Relaxed structures from a DFT study of these cases:
- a 2-atom Au cluster on bare rutile TiO2(110)
- a single Au adatom on bare rutile TiO2(110)
- a 3-atom Au cluster on bare rutile TiO2(110)
- a 4-atom Au cluster on bare rutile TiO2(110)
- a 5-atom Au cluster on bare rutile TiO2(110)
- a 6-atom Au cluster on bare rutile TiO2(110)

They can include metastable forms and reference structures, such as a clean host or a free molecule. Learned potentials proposed many of the starting structures, and made any amorphous part.

A slab (Au2H12O78Ti36), relaxed in PBEsol with the first 54 atoms held:
128
Lattice="10.9719 0 0 3.3121 10.4601 0 0 0 28.6" pbc="T T F"
H 0.693 0.504 2
H 3.074 2.247 2
H 5.455 3.991 2
H 7.836 5.734 2
H 10.216 7.477 2
H 12.597 9.221 2
H 6.2 1.511 2.433
O 2.484 1.582 2.391
O 4.865 3.325 2.391
H 8.581 3.255 2.433
H 10.962 4.998 2.433
O 7.245 5.068 2.391
H 2.371 6.741 2.433
O 9.626 6.812 2.391
H 4.751 8.485 2.433
O 12.007 8.555 2.391
H 7.132 10.228 2.433
O 3.415 10.298 2.391
O 6.676 0.872 3.001
O 9.057 2.615 3.001
O 11.438 4.358 3.001
O 2.846 6.102 3.001
O 5.227 7.845 3.001
O 7.608 9.588 3.001
Ti 0 0 4.27
Ti 5.486 0 4.27
O 9.032 0.152 4.27
O 4.321 1.591 4.27
Ti 2.381 1.743 4.27
Ti 7.867 1.743 4.27
O 11.413 1.895 4.27
O 6.701 3.335 4.27
Ti 4.761 3.487 4.27
Ti 10.247 3.487 4.27
O 2.821 3.639 4.27
O 9.082 5.078 4.27
Ti 1.656 5.23 4.27
Ti 7.142 5.23 4.27
O 5.202 5.382 4.27
O 11.463 6.822 4.27
Ti 4.037 6.973 4.27
Ti 9.523 6.973 4.27
O 7.583 7.125 4.27
O 2.871 8.565 4.27
Ti 6.417 8.717 4.27
Ti 11.903 8.717 4.27
O 9.964 8.869 4.27
O 5.252 10.308 4.27
O 6.676 0.872 5.538
O 9.057 2.615 5.538
O 11.438 4.358 5.538
O 2.846 6.102 5.538
O 5.227 7.845 5.538
O 7.608 9.588 5.538
O 2.402 1.731 6.312
O 4.777 3.47 6.299
O 7.186 5.229 6.302
O 9.547 6.958 6.323
O 11.908 8.687 6.303
O 3.34 10.452 6.299
Ti 6.037 4.322 7.415
Ti 13.122 9.51 7.416
O 8.639 0.697 7.538
Ti 1.24 0.81 7.469
O 11.022 2.436 7.541
Ti 3.633 2.562 7.469
O 2.435 4.183 7.541
O 4.812 5.929 7.538
Ti 10.726 7.758 7.549
O 4.743 1.03 7.553
O 7.128 2.768 7.551
O 9.507 4.503 7.579
Ti 8.43 6.078 7.55
O 11.894 6.251 7.579
O 7.186 7.674 7.562
O 3.295 7.995 7.551
O 9.571 9.422 7.562
O 5.671 9.743 7.553
Ti 6.722 0.825 7.658
Ti 9.103 2.568 7.659
Ti 11.484 4.306 7.689
Ti 2.889 6.052 7.659
Ti 5.269 7.796 7.659
Ti 7.647 9.547 7.689
O 4.774 3.477 8.84
O 7.125 5.205 8.812
O 11.947 8.736 8.812
O 3.332 10.455 8.84
O 2.397 1.736 8.851
O 9.542 6.963 8.865
O 6.686 0.87 9.529
O 9.096 2.572 9.53
O 11.492 4.295 9.534
O 2.887 6.059 9.53
O 5.237 7.843 9.529
O 7.601 9.608 9.532
Ti 2.401 1.73 10.642
Ti 4.789 3.479 10.626
Ti 7.161 5.218 10.6
Ti 11.922 8.705 10.6
Ti 3.324 10.441 10.626
O 9.043 5.059 10.823
O 11.505 6.862 10.823
O 7.584 7.055 10.833
O 10.044 8.855 10.833
O 6.678 3.342 10.949
Ti 9.545 6.957 10.895
O 2.885 8.599 10.949
Ti 5.52 0.022 10.974
O 9.098 0.112 10.963
O 4.305 1.606 10.987
Ti 7.887 1.731 10.989
O 11.471 1.85 10.999
Ti 10.257 3.437 10.975
O 2.861 3.579 10.999
Ti 1.716 5.217 10.974
O 5.233 5.317 10.963
Ti 4.058 6.961 10.989
Ti 6.402 8.702 10.974
O 5.256 10.337 10.987
O 6.703 0.84 12.063
O 9.068 2.622 12.063
O 11.392 4.435 12.108
O 2.85 6.103 12.063
O 5.263 7.82 12.063
O 7.694 9.484 12.108
Au 10.281 5.952 13.273
Au 8.806 7.967 13.277

A slab (Au2H12O78Ti36), relaxed in rev-vdW-DF2 with the first 54 atoms held:
128
Lattice="10.9719 0 0 3.3121 10.4601 0 0 0 28.6" pbc="T T F"
H 0.693 0.504 2
H 3.074 2.247 2
H 5.455 3.991 2
H 7.836 5.734 2
H 10.216 7.477 2
H 12.597 9.221 2
H 6.2 1.511 2.433
O 2.484 1.582 2.391
O 4.865 3.325 2.391
H 8.581 3.255 2.433
H 10.962 4.998 2.433
O 7.245 5.068 2.391
H 2.371 6.741 2.433
O 9.626 6.812 2.391
H 4.751 8.485 2.433
O 12.007 8.555 2.391
H 7.132 10.228 2.433
O 3.415 10.298 2.391
O 6.676 0.872 3.001
O 9.057 2.615 3.001
O 11.438 4.358 3.001
O 2.846 6.102 3.001
O 5.227 7.845 3.001
O 7.608 9.588 3.001
Ti 0 0 4.27
Ti 5.486 0 4.27
O 9.032 0.152 4.27
O 4.321 1.591 4.27
Ti 2.381 1.743 4.27
Ti 7.867 1.743 4.27
O 11.413 1.895 4.27
O 6.701 3.335 4.27
Ti 4.761 3.487 4.27
Ti 10.247 3.487 4.27
O 2.821 3.639 4.27
O 9.082 5.078 4.27
Ti 1.656 5.23 4.27
Ti 7.142 5.23 4.27
O 5.202 5.382 4.27
O 11.463 6.822 4.27
Ti 4.037 6.973 4.27
Ti 9.523 6.973 4.27
O 7.583 7.125 4.27
O 2.871 8.565 4.27
Ti 6.417 8.717 4.27
Ti 11.903 8.717 4.27
O 9.964 8.869 4.27
O 5.252 10.308 4.27
O 6.676 0.872 5.538
O 9.057 2.615 5.538
O 11.438 4.358 5.538
O 2.846 6.102 5.538
O 5.227 7.845 5.538
O 7.608 9.588 5.538
O 2.401 1.733 6.325
O 4.777 3.472 6.312
O 7.183 5.233 6.318
O 9.543 6.962 6.34
O 11.904 8.691 6.319
O 3.337 10.452 6.312
Ti 6.01 4.36 7.437
Ti 13.094 9.547 7.437
Ti 1.212 0.848 7.489
Ti 3.606 2.601 7.489
O 8.639 0.696 7.562
O 4.741 1.033 7.577
O 11.022 2.435 7.564
O 7.125 2.772 7.576
O 2.436 4.181 7.564
O 9.504 4.506 7.602
O 4.812 5.929 7.562
Ti 8.404 6.115 7.575
O 11.891 6.254 7.602
O 7.185 7.673 7.589
Ti 10.698 7.794 7.573
O 3.291 7.998 7.576
O 9.572 9.421 7.589
O 5.668 9.746 7.577
Ti 6.699 0.854 7.693
Ti 9.08 2.595 7.693
Ti 11.463 4.336 7.719
Ti 2.87 6.082 7.693
Ti 5.248 7.827 7.693
Ti 7.627 9.575 7.718
O 2.396 1.737 8.885
O 4.773 3.479 8.876
O 7.127 5.205 8.852
O 9.539 6.965 8.907
O 11.945 8.733 8.852
O 3.329 10.456 8.876
O 6.684 0.877 9.571
O 9.089 2.578 9.572
O 11.485 4.305 9.571
O 2.883 6.067 9.571
O 5.23 7.847 9.571
O 7.599 9.611 9.571
Ti 7.159 5.221 10.646
Ti 11.92 8.708 10.646
Ti 2.399 1.731 10.683
Ti 4.786 3.481 10.669
Ti 3.322 10.444 10.669
O 9.047 5.064 10.885
O 11.498 6.859 10.885
O 7.584 7.064 10.892
O 10.034 8.858 10.892
Ti 5.516 0.022 11.029
O 9.09 0.115 11.012
O 4.304 1.609 11.034
O 11.466 1.853 11.042
O 6.68 3.347 11.003
Ti 10.256 3.439 11.03
O 2.858 3.584 11.042
Ti 1.713 5.217 11.029
O 5.232 5.325 11.012
Ti 9.543 6.958 10.952
O 2.878 8.598 11.003
Ti 6.402 8.705 11.029
O 5.252 10.338 11.034
Ti 7.884 1.733 11.053
Ti 4.055 6.963 11.053
O 6.699 0.84 12.134
O 9.068 2.626 12.134
O 2.845 6.104 12.134
O 5.263 7.823 12.134
O 11.403 4.419 12.169
O 7.679 9.504 12.169
Au 10.284 5.947 13.404
Au 8.8 7.973 13.408

A slab (Au2H12O78Ti36), relaxed in PBEsol with the first 54 atoms held:
128
Lattice="10.9719 0 0 3.3121 10.4601 0 0 0 28.6" pbc="T T F"
H 0.693 0.504 2
H 3.074 2.247 2
H 5.455 3.991 2
H 7.836 5.734 2
H 10.216 7.477 2
H 12.597 9.221 2
H 6.2 1.511 2.433
O 2.484 1.582 2.391
O 4.865 3.325 2.391
H 8.581 3.255 2.433
H 10.962 4.998 2.433
O 7.245 5.068 2.391
H 2.371 6.741 2.433
O 9.626 6.812 2.391
H 4.751 8.485 2.433
O 12.007 8.555 2.391
H 7.132 10.228 2.433
O 3.415 10.298 2.391
O 6.676 0.872 3.001
O 9.057 2.615 3.001
O 11.438 4.358 3.001
O 2.846 6.102 3.001
O 5.227 7.845 3.001
O 7.608 9.588 3.001
Ti 0 0 4.27
Ti 5.486 0 4.27
O 9.032 0.152 4.27
O 4.321 1.591 4.27
Ti 2.381 1.743 4.27
Ti 7.867 1.743 4.27
O 11.413 1.895 4.27
O 6.701 3.335 4.27
Ti 4.761 3.487 4.27
Ti 10.247 3.487 4.27
O 2.821 3.639 4.27
O 9.082 5.078 4.27
Ti 1.656 5.23 4.27
Ti 7.142 5.23 4.27
O 5.202 5.382 4.27
O 11.463 6.822 4.27
Ti 4.037 6.973 4.27
Ti 9.523 6.973 4.27
O 7.583 7.125 4.27
O 2.871 8.565 4.27
Ti 6.417 8.717 4.27
Ti 11.903 8.717 4.27
O 9.964 8.869 4.27
O 5.252 10.308 4.27
O 6.676 0.872 5.538
O 9.057 2.615 5.538
O 11.438 4.358 5.538
O 2.846 6.102 5.538
O 5.227 7.845 5.538
O 7.608 9.588 5.538
O 2.404 1.727 6.31
O 4.786 3.471 6.308
O 7.177 5.22 6.313
O 9.551 6.957 6.32
O 11.921 8.693 6.316
O 3.334 10.441 6.309
O 8.644 0.692 7.548
Ti 1.242 0.81 7.464
O 11.024 2.43 7.544
Ti 3.631 2.556 7.466
O 2.436 4.176 7.546
Ti 6.016 4.308 7.455
O 4.82 5.922 7.542
Ti 8.403 6.055 7.49
Ti 10.765 7.778 7.502
Ti 13.14 9.522 7.463
O 4.743 1.027 7.56
O 7.126 2.769 7.562
O 9.506 4.511 7.575
O 11.887 6.253 7.581
O 7.195 7.666 7.552
O 3.293 7.997 7.567
O 9.576 9.411 7.55
O 5.674 9.742 7.562
Ti 6.723 0.82 7.68
Ti 9.1 2.566 7.688
Ti 11.485 4.302 7.688
Ti 2.896 6.047 7.687
Ti 5.271 7.797 7.684
Ti 7.655 9.536 7.682
O 2.397 1.734 8.846
O 4.779 3.479 8.844
O 7.15 5.219 8.848
O 3.329 10.453 8.845
O 9.534 6.974 8.867
O 11.919 8.725 8.853
O 6.696 0.847 9.527
O 9.088 2.579 9.53
O 11.47 4.304 9.526
O 2.9 6.061 9.525
O 5.255 7.816 9.527
O 7.636 9.571 9.524
Ti 2.4 1.721 10.636
Ti 4.785 3.471 10.634
Ti 7.144 5.213 10.638
Ti 3.337 10.445 10.636
Ti 9.555 6.872 10.702
Ti 11.966 8.679 10.654
O 11.489 6.82 10.854
Ti 5.486 0.025 10.994
O 9.095 0.088 10.973
O 4.31 1.618 10.968
Ti 7.897 1.719 11.011
O 11.473 1.83 10.987
O 6.69 3.35 10.956
Ti 10.285 3.445 11.015
O 2.877 3.572 10.977
O 9.065 5.068 10.951
Ti 1.693 5.197 11.005
O 5.252 5.316 10.982
Ti 4.068 6.95 11.012
O 7.635 7.052 10.957
O 2.883 8.586 10.959
Ti 6.448 8.691 11.004
O 10.025 8.835 10.98
O 5.25 10.329 10.955
O 6.694 0.858 12.071
O 9.081 2.589 12.074
O 11.455 4.35 12.066
O 2.866 6.088 12.067
O 5.258 7.824 12.069
O 7.629 9.575 12.063
Au 10.07 8.23 13.043
Au 10.153 7.26 15.301

A slab (Au2H12O78Ti36), relaxed in rev-vdW-DF2 with the first 54 atoms held:
128
Lattice="10.9719 0 0 3.3121 10.4601 0 0 0 28.6" pbc="T T F"
H 0.693 0.504 2
H 3.074 2.247 2
H 5.455 3.991 2
H 7.836 5.734 2
H 10.216 7.477 2
H 12.597 9.221 2
H 6.2 1.511 2.433
O 2.484 1.582 2.391
O 4.865 3.325 2.391
H 8.581 3.255 2.433
H 10.962 4.998 2.433
O 7.245 5.068 2.391
H 2.371 6.741 2.433
O 9.626 6.812 2.391
H 4.751 8.485 2.433
O 12.007 8.555 2.391
H 7.132 10.228 2.433
O 3.415 10.298 2.391
O 6.676 0.872 3.001
O 9.057 2.615 3.001
O 11.438 4.358 3.001
O 2.846 6.102 3.001
O 5.227 7.845 3.001
O 7.608 9.588 3.001
Ti 0 0 4.27
Ti 5.486 0 4.27
O 9.032 0.152 4.27
O 4.321 1.591 4.27
Ti 2.381 1.743 4.27
Ti 7.867 1.743 4.27
O 11.413 1.895 4.27
O 6.701 3.335 4.27
Ti 4.761 3.487 4.27
Ti 10.247 3.487 4.27
O 2.821 3.639 4.27
O 9.082 5.078 4.27
Ti 1.656 5.23 4.27
Ti 7.142 5.23 4.27
O 5.202 5.382 4.27
O 11.463 6.822 4.27
Ti 4.037 6.973 4.27
Ti 9.523 6.973 4.27
O 7.583 7.125 4.27
O 2.871 8.565 4.27
Ti 6.417 8.717 4.27
Ti 11.903 8.717 4.27
O 9.964 8.869 4.27
O 5.252 10.308 4.27
O 6.676 0.872 5.538
O 9.057 2.615 5.538
O 11.438 4.358 5.538
O 2.846 6.102 5.538
O 5.227 7.845 5.538
O 7.608 9.588 5.538
O 2.404 1.727 6.324
O 4.785 3.47 6.322
O 7.174 5.219 6.327
O 9.549 6.957 6.333
O 11.921 8.694 6.33
O 3.334 10.442 6.323
Ti 1.211 0.853 7.486
Ti 3.599 2.597 7.488
Ti 5.984 4.349 7.478
Ti 8.37 6.096 7.51
Ti 10.733 7.821 7.521
Ti 13.108 9.565 7.484
O 8.644 0.693 7.57
O 4.741 1.029 7.591
O 11.024 2.43 7.567
O 7.123 2.771 7.594
O 2.436 4.175 7.568
O 9.504 4.514 7.604
O 4.82 5.922 7.565
O 11.885 6.256 7.611
O 7.194 7.665 7.574
O 3.29 8 7.597
O 9.576 9.41 7.571
O 5.673 9.745 7.592
Ti 6.699 0.852 7.716
Ti 9.075 2.599 7.724
Ti 11.461 4.335 7.724
Ti 2.871 6.08 7.722
Ti 5.246 7.83 7.721
Ti 7.63 9.569 7.717
O 2.395 1.736 8.883
O 4.776 3.48 8.882
O 7.148 5.22 8.885
O 9.529 6.98 8.9
O 11.914 8.731 8.888
O 3.327 10.455 8.883
O 6.699 0.844 9.572
O 9.086 2.582 9.576
O 11.47 4.303 9.57
O 2.901 6.061 9.568
O 5.254 7.817 9.571
O 7.64 9.568 9.569
Ti 2.401 1.719 10.681
Ti 4.786 3.469 10.679
Ti 7.145 5.213 10.683
Ti 9.555 6.877 10.739
Ti 11.96 8.679 10.695
Ti 3.337 10.443 10.681
O 11.491 6.815 10.886
O 9.092 0.091 11.025
O 4.314 1.612 11.014
O 11.47 1.832 11.041
O 6.693 3.347 11.004
O 2.875 3.574 11.031
O 9.068 5.068 10.997
O 5.25 5.318 11.035
O 7.633 7.056 11.007
O 2.881 8.582 11.007
O 5.252 10.324 11.003
Ti 5.49 0.016 11.056
Ti 7.897 1.717 11.074
Ti 10.284 3.445 11.078
Ti 1.693 5.196 11.065
Ti 4.066 6.949 11.075
Ti 6.448 8.689 11.066
O 10.026 8.828 11.057
O 6.693 0.857 12.145
O 11.452 4.355 12.14
O 2.861 6.091 12.141
O 5.256 7.824 12.144
O 7.628 9.575 12.137
O 9.08 2.592 12.15
Au 10.089 8.156 13.162
Au 10.201 7.049 15.383

A slab (Au3H12O78Ti36, net moment 0.9 μB), relaxed in r2SCAN+rVV10 with the first 54 atoms held:
129
Lattice="10.9719 0 0 3.3121 10.4601 0 0 0 28.6" pbc="T T F"
H 0.693 0.504 2
H 3.074 2.247 2
H 5.455 3.991 2
H 7.836 5.734 2
H 10.216 7.477 2
H 12.597 9.221 2
H 6.2 1.511 2.433
O 2.484 1.582 2.391
O 4.865 3.325 2.391
H 8.581 3.255 2.433
H 10.962 4.998 2.433
O 7.245 5.068 2.391
H 2.371 6.741 2.433
O 9.626 6.812 2.391
H 4.751 8.485 2.433
O 12.007 8.555 2.391
H 7.132 10.228 2.433
O 3.415 10.298 2.391
O 6.676 0.872 3.001
O 9.057 2.615 3.001
O 11.438 4.358 3.001
O 2.846 6.102 3.001
O 5.227 7.845 3.001
O 7.608 9.588 3.001
Ti 0 0 4.27
Ti 5.486 0 4.27
O 9.032 0.152 4.27
O 4.321 1.591 4.27
Ti 2.381 1.743 4.27
Ti 7.867 1.743 4.27
O 11.413 1.895 4.27
O 6.701 3.335 4.27
Ti 4.761 3.487 4.27
Ti 10.247 3.487 4.27
O 2.821 3.639 4.27
O 9.082 5.078 4.27
Ti 1.656 5.23 4.27
Ti 7.142 5.23 4.27
O 5.202 5.382 4.27
O 11.463 6.822 4.27
Ti 4.037 6.973 4.27
Ti 9.523 6.973 4.27
O 7.583 7.125 4.27
O 2.871 8.565 4.27
Ti 6.417 8.717 4.27
Ti 11.903 8.717 4.27
O 9.964 8.869 4.27
O 5.252 10.308 4.27
O 6.676 0.872 5.538
O 9.057 2.615 5.538
O 11.438 4.358 5.538
O 2.846 6.102 5.538
O 5.227 7.845 5.538
O 7.608 9.588 5.538
O 2.398 1.735 6.31
O 4.774 3.474 6.304
O 7.161 5.22 6.3
O 9.542 6.963 6.301
O 11.922 8.707 6.3
O 3.336 10.454 6.305
Ti 1.228 0.835 7.469
Ti 3.603 2.59 7.469
Ti 5.991 4.329 7.455
Ti 8.368 6.08 7.47
Ti 10.736 7.82 7.47
Ti 13.123 9.558 7.455
O 8.637 0.704 7.557
Ti 6.704 0.85 7.643
O 4.744 1.031 7.564
O 11.012 2.442 7.553
Ti 9.09 2.592 7.642
O 7.12 2.768 7.568
O 2.432 4.192 7.553
O 9.501 4.512 7.573
O 4.805 5.932 7.557
Ti 2.863 6.08 7.643
O 11.886 6.258 7.573
O 7.186 7.674 7.56
Ti 5.253 7.809 7.643
O 3.296 8.001 7.568
O 9.57 9.42 7.561
O 5.668 9.743 7.563
Ti 11.465 4.331 7.682
Ti 7.628 9.573 7.682
O 7.141 5.216 8.831
O 9.535 6.97 8.842
O 11.93 8.724 8.831
O 0.02 0.001 8.863
O 2.393 1.74 8.865
O 4.767 3.478 8.863
O 11.484 4.306 9.547
O 7.599 9.61 9.545
O 6.683 0.858 9.555
O 9.087 2.598 9.556
O 2.863 6.076 9.556
O 5.249 7.841 9.555
Ti 2.395 1.736 10.65
Ti 4.781 3.482 10.646
Ti 7.155 5.218 10.615
Ti 11.922 8.71 10.615
Ti 3.323 10.448 10.646
Ti 9.538 6.966 10.651
O 9.052 5.088 10.885
O 11.473 6.862 10.885
O 7.606 7.063 10.894
O 10.027 8.836 10.893
Ti 5.528 0.035 10.96
O 9.089 0.112 10.976
O 4.3 1.605 11.005
Ti 7.882 1.733 11.009
O 11.465 1.86 11.013
O 6.676 3.352 10.968
Ti 10.234 3.433 10.959
O 2.85 3.586 11.013
Ti 1.721 5.234 10.96
O 5.234 5.324 10.976
Ti 4.052 6.963 11.01
O 2.874 8.602 10.968
Ti 6.382 8.694 10.959
O 5.256 10.34 11.005
O 6.694 0.844 12.084
O 9.069 2.623 12.085
O 11.356 4.481 12.118
O 2.846 6.1 12.085
O 5.258 7.828 12.084
O 7.72 9.447 12.118
Au 10.367 5.831 13.396
Au 8.709 8.096 13.397
Au 9.538 6.964 15.525

A slab (Au3H12O78Ti36, net moment 1 μB), relaxed in r2SCAN+rVV10 with the first 54 atoms held:
129
Lattice="10.9719 0 0 3.3121 10.4601 0 0 0 28.6" pbc="T T F"
H 0.693 0.504 2
H 3.074 2.247 2
H 5.455 3.991 2
H 7.836 5.734 2
H 10.216 7.477 2
H 12.597 9.221 2
H 6.2 1.511 2.433
O 2.484 1.582 2.391
O 4.865 3.325 2.391
H 8.581 3.255 2.433
H 10.962 4.998 2.433
O 7.245 5.068 2.391
H 2.371 6.741 2.433
O 9.626 6.812 2.391
H 4.751 8.485 2.433
O 12.007 8.555 2.391
H 7.132 10.228 2.433
O 3.415 10.298 2.391
O 6.676 0.872 3.001
O 9.057 2.615 3.001
O 11.438 4.358 3.001
O 2.846 6.102 3.001
O 5.227 7.845 3.001
O 7.608 9.588 3.001
Ti 0 0 4.27
Ti 5.486 0 4.27
O 9.032 0.152 4.27
O 4.321 1.591 4.27
Ti 2.381 1.743 4.27
Ti 7.867 1.743 4.27
O 11.413 1.895 4.27
O 6.701 3.335 4.27
Ti 4.761 3.487 4.27
Ti 10.247 3.487 4.27
O 2.821 3.639 4.27
O 9.082 5.078 4.27
Ti 1.656 5.23 4.27
Ti 7.142 5.23 4.27
O 5.202 5.382 4.27
O 11.463 6.822 4.27
Ti 4.037 6.973 4.27
Ti 9.523 6.973 4.27
O 7.583 7.125 4.27
O 2.871 8.565 4.27
Ti 6.417 8.717 4.27
Ti 11.903 8.717 4.27
O 9.964 8.869 4.27
O 5.252 10.308 4.27
O 6.676 0.872 5.538
O 9.057 2.615 5.538
O 11.438 4.358 5.538
O 2.846 6.102 5.538
O 5.227 7.845 5.538
O 7.608 9.588 5.538
O 2.405 1.734 6.301
O 4.781 3.475 6.301
O 7.169 5.224 6.3
O 9.555 6.966 6.308
O 11.908 8.692 6.309
O 3.329 10.445 6.295
Ti 1.231 0.805 7.446
Ti 6.02 4.324 7.44
O 8.64 0.698 7.547
O 4.739 1.029 7.547
O 11.021 2.436 7.539
Ti 3.623 2.566 7.464
O 7.126 2.774 7.546
O 2.432 4.178 7.537
O 4.817 5.927 7.535
Ti 8.42 6.072 7.496
O 7.188 7.674 7.548
Ti 10.748 7.783 7.542
Ti 13.109 9.518 7.459
O 5.671 9.742 7.549
O 9.508 4.505 7.56
O 11.89 6.251 7.58
O 3.295 7.997 7.56
O 9.57 9.418 7.566
Ti 6.711 0.839 7.678
Ti 9.097 2.572 7.662
Ti 11.482 4.306 7.656
Ti 2.886 6.06 7.678
Ti 5.264 7.798 7.661
Ti 7.648 9.543 7.656
O 0.03 0.006 8.816
O 2.398 1.738 8.841
O 4.777 3.48 8.841
O 7.142 5.213 8.837
O 9.512 6.946 8.836
O 11.94 8.726 8.837
O 6.675 0.903 9.526
O 9.069 2.596 9.531
O 11.481 4.307 9.524
O 2.909 6.047 9.527
O 5.246 7.817 9.53
O 7.604 9.601 9.523
Ti 2.394 1.728 10.632
Ti 4.779 3.476 10.631
Ti 7.162 5.223 10.627
Ti 3.33 10.447 10.603
O 11.463 6.818 10.749
Ti 11.921 8.71 10.688
Ti 9.545 6.959 10.758
O 9.985 8.833 10.757
O 9.103 0.131 10.877
O 9.046 5.067 10.916
O 7.589 7.059 10.925
O 2.9 8.603 10.866
O 4.318 1.618 10.975
Ti 7.891 1.76 10.979
O 11.472 1.854 10.966
O 6.678 3.345 10.979
Ti 10.263 3.465 10.996
O 2.871 3.592 10.985
Ti 1.657 5.184 10.953
O 5.232 5.322 10.988
Ti 4.083 6.962 10.979
Ti 6.428 8.703 10.995
O 5.257 10.342 10.955
Ti 8.78 10.441 10.951
O 6.748 0.773 12.105
O 9.076 2.589 12.071
O 11.438 4.385 12.057
O 2.797 6.168 12.106
O 5.231 7.841 12.07
O 7.656 9.551 12.057
Au 12.514 7.556 13.315
Au 11.003 9.616 13.321
Au 9.828 7.169 13.436

A slab (Au3H12O78Ti36), relaxed in r2SCAN+rVV10 with the first 54 atoms held:
129
Lattice="10.9719 0 0 3.3121 10.4601 0 0 0 28.6" pbc="T T F"
H 0.693 0.504 2
H 3.074 2.247 2
H 5.455 3.991 2
H 7.836 5.734 2
H 10.216 7.477 2
H 12.597 9.221 2
H 6.2 1.511 2.433
O 2.484 1.582 2.391
O 4.865 3.325 2.391
H 8.581 3.255 2.433
H 10.962 4.998 2.433
O 7.245 5.068 2.391
H 2.371 6.741 2.433
O 9.626 6.812 2.391
H 4.751 8.485 2.433
O 12.007 8.555 2.391
H 7.132 10.228 2.433
O 3.415 10.298 2.391
O 6.676 0.872 3.001
O 9.057 2.615 3.001
O 11.438 4.358 3.001
O 2.846 6.102 3.001
O 5.227 7.845 3.001
O 7.608 9.588 3.001
Ti 0 0 4.27
Ti 5.486 0 4.27
O 9.032 0.152 4.27
O 4.321 1.591 4.27
Ti 2.381 1.743 4.27
Ti 7.867 1.743 4.27
O 11.413 1.895 4.27
O 6.701 3.335 4.27
Ti 4.761 3.487 4.27
Ti 10.247 3.487 4.27
O 2.821 3.639 4.27
O 9.082 5.078 4.27
Ti 1.656 5.23 4.27
Ti 7.142 5.23 4.27
O 5.202 5.382 4.27
O 11.463 6.822 4.27
Ti 4.037 6.973 4.27
Ti 9.523 6.973 4.27
O 7.583 7.125 4.27
O 2.871 8.565 4.27
Ti 6.417 8.717 4.27
Ti 11.903 8.717 4.27
O 9.964 8.869 4.27
O 5.252 10.308 4.27
O 6.676 0.872 5.538
O 9.057 2.615 5.538
O 11.438 4.358 5.538
O 2.846 6.102 5.538
O 5.227 7.845 5.538
O 7.608 9.588 5.538
O 2.398 1.735 6.302
O 4.779 3.479 6.301
O 7.164 5.225 6.305
O 9.54 6.965 6.31
O 11.916 8.705 6.305
O 3.329 10.451 6.301
Ti 1.206 0.874 7.467
Ti 3.58 2.613 7.467
Ti 5.962 4.36 7.457
Ti 8.344 6.102 7.469
O 7.187 7.667 7.55
Ti 10.725 7.846 7.469
O 9.576 9.416 7.55
Ti 13.105 9.591 7.457
O 8.637 0.698 7.553
Ti 6.684 0.871 7.634
O 4.738 1.034 7.57
O 11.019 2.441 7.559
Ti 9.067 2.614 7.636
O 7.12 2.777 7.564
O 2.43 4.186 7.559
O 9.493 4.518 7.56
O 4.811 5.931 7.553
Ti 2.854 6.1 7.635
O 11.882 6.268 7.56
Ti 5.236 7.844 7.635
O 3.287 8.005 7.564
O 5.668 9.749 7.57
Ti 11.445 4.358 7.674
Ti 7.62 9.581 7.674
O 2.392 1.742 8.842
O 4.787 3.495 8.829
O 3.309 10.448 8.829
O 7.159 5.232 8.859
O 9.534 6.971 8.861
O 11.91 8.711 8.859
O 6.69 0.851 9.543
O 9.074 2.614 9.543
O 11.427 4.383 9.538
O 2.852 6.092 9.543
O 5.252 7.833 9.543
O 7.649 9.542 9.538
Ti 2.395 1.736 10.645
Ti 4.78 3.483 10.612
Ti 7.153 5.222 10.645
Ti 9.537 6.967 10.648
Ti 11.92 8.712 10.645
Ti 3.322 10.45 10.612
O 4.331 1.635 10.88
O 11.432 1.837 10.886
O 2.884 3.611 10.886
O 5.219 10.32 10.88
Ti 5.549 0.009 10.951
O 9.06 0.097 10.971
Ti 7.882 1.737 10.998
O 6.703 3.374 10.965
Ti 10.216 3.465 10.952
O 9.084 5.112 11.001
Ti 1.7 5.263 10.952
O 5.258 5.348 10.971
O 11.442 6.838 11.001
Ti 4.052 6.967 10.998
O 7.633 7.094 11.007
O 2.845 8.584 10.965
Ti 6.404 8.67 10.952
O 9.99 8.82 11.007
O 6.672 0.874 12.073
O 9.088 2.601 12.074
O 11.548 4.22 12.112
O 2.863 6.077 12.074
O 5.238 7.858 12.074
O 7.524 9.715 12.111
Au 3.223 0.606 13.386
Au 1.566 2.869 13.387
Au 2.395 1.737 15.516
